Calculated properties

At the SOGGA level, a neutral tellurium vacancy (3-fold site) in a sheet of Sb₂Te₅ (35 atoms/cell) shows an electron affinity χ of 4.29 eV.

According to HISS, the (100) surface of Na2MgSnSe4 (space group I-4) (13.8 Å film) has an electron affinity χ of 3.77 eV.